Calculated properties

1. Ta5Mo [P-3m1], (10-10) surface, 8.0 Å film: DFT-r2SCAN surface energy per unit area 3.07 J m⁻²
2. gold gallium tin antimonide Au4GaSnSb2 [I4/mmm]: SCAN+rVV10 electronic density of states near the Fermi level (within about 0.4 eV) 0.429 states/eV per atom
3. ScNi2Zn intermetallic [P4/mmm], neutral Zn_Ni, simulation box of 32 atoms: DFT-r2SCAN electronic density of states near the Fermi level (within about 0.4 eV) 0.439 states/eV per atom
4. Ba2RhNi2 intermetallic [R-3m], (10-10)-oriented surface, film 3.7 angstroms in thickness: optB86b-vdW (remark: doubtful: a label or description may not fit the structure that was computed) electronic density of states near the Fermi level (within about 0.2 eV) 1.234 states/eV per atom, spin polarization around the Fermi energy -16.06 %, maximum spin magnetic moment on a single atom 0.391 Bohr magnetons
5. Cs2ThIBr5 [I4mm]: DFT-HSE06 enthalpy of formation -2.01 eV atom⁻¹
6. FeZn2 intermetallic [I4/mmm], (110)-oriented surface, film 5.5 angstroms in thickness: DFT-PBEsol (remark: doubtful) spin polarization around the Fermi energy -51.03 %
7. Ag2Ga2SSe3 [C2]: DFT-HSE06 enthalpy of formation -0.59 eV atom⁻¹
8. Ag2SnSSe2 [Cmc21], (010)-oriented surface, film 3.6 angstroms in thickness: DFT-HSE06 mean nearest-neighbor separation 2.436 Å, film thickness t from the outermost nuclear positions 2.153 Å, minimum nearest-neighbour distance 2.327 Å
9. iron silicide Fe11Si5 [Pm-3m], Pb_Fe (next to 8 Fe), on 1 of 22 sublattice sites: AM05 electronic density of states near the Fermi level (within about 0.4 eV) 0.783 states/eV per atom, spin polarization around the Fermi energy 23.89 %, total spin moment ms of the cell 20.68 Bohr magnetons, maximum spin magnetic moment on a single atom 2.614 Bohr magnetons
10. lanthanum tin selenide La2SnSe5 [Pbam], (100)-oriented surface, film 4.0 angstroms in thickness: DFT-PBEsol E_vac − E_CBM 5.09 eV
11. H2MnAsO5 [C2/c], neutral V_Mn, simulation box of 36 atoms: DFT-PBEsol (remark: not the ground state) total spin moment ms of the cell 9 Bohr magnetons, maximum spin magnetic moment on a single atom 2.481 Bohr magnetons
12. gallium aluminum arsenide Ga4Al3As7 [C2]: DFT-HSE06 theoretical max. energy gap near EF 2.003 eV, theoretical E_gap (HOMO-LUMO) 2.003 eV
13. lutetium tantalum oxide LuTaO4 [C2/m]: DFT-PBEsol Debye temperature derived from elastic moduli 330.6 K
14. Ta5Mo4Ni [P4/mmm]: DFT-r2SCAN theoretical band gap 0.00 eV
15. GaAl2PSb2 [Imm2], (100) surface, 8.4 Å film: DFT (LDA) VBM depth below vacuum 5.26 eV
16. Sr2Pt4CuAl3 [P-4m2], Zn substituting for Al (4-fold site), 1 in 12: HSE12 electronic density of states near the Fermi level (within about 0.4 eV) 0.342 states/eV per atom
17. Pt5SSe8Te [P3m1], neutral Se vacancy (site 8 of 8), 45-atom cell: rev-vdW-DF2 electronic density of states near the Fermi level (within about 0.4 eV) 0.269 states/eV per atom
18. CsCl-type VRu, Ge_V, on 1 of 16 sublattice sites: DFT-PBEsol electronic density of states near the Fermi level (within about 0.4 eV) 1.430 states/eV per atom, spin polarization around the Fermi energy 4.64 %, total spin moment ms of the cell 1.627 Bohr magnetons, maximum spin magnetic moment on a single atom 0.408 Bohr magnetons
19. Ba2HgO2Br2 [C2/m], (010)-oriented surface, film 4.2 angstroms in thickness: DFT-PBEsol surface energy per unit area 0.37 J m⁻²
20. TeSe2 [C2/m], sheet, 3 layers: rVV10 electron effective mass m* 0.20 m0
21. Si2Sb2Te3S3 [P1]: LMBJ directionally averaged hole effective mass (harmonic mean) 0.677 m0
22. TiCu8 intermetallic [I4/mmm]: PET-OMAD-S (machine-learned potential) atomic volume 11.9 Å³/atom
23. La8Ir3RhAu3 [R-3m], neutral La vacancy (6-fold site), 30-atom cell: DFT-r2SCAN electronic density of states near the Fermi level (within about 0.4 eV) 0.577 states/eV per atom
24. Pd3Si [I-4]: optPBE-vdW electronic density of states near the Fermi level (within about 0.4 eV) 0.424 states/eV per atom